DFT results

| Compound | Case | Functional | Remark | Log10 of the rate constant of molecular desorption in s⁻¹ (150 °C) | Log10 of the rate constant of molecular desorption in s⁻¹ (250 °C) | Log10 of the rate constant of molecular desorption in s⁻¹ (350 °C) |
|---|---|---|---|---|---|---|
| a-Si3N4 with 4.3 NH2/nm² and 4.3 NH/nm² | bis(ethylcyclopentadienyl)ruthenium adsorbed on a full inhibitor layer of octylphosphonic acid (bound by OctPO3H2 + NH2* → PC8H18O3* + NH3; 4.3 per nm²), 1.16 nm² supercell | transition-state theory on optB88-vdW//r2SCAN+rVV10 | not checked against measurements; one patch of a glass that a learned potential made; the slab has a lower form; with estimated vibrations | 9.8 | 11.4 | 12.5 |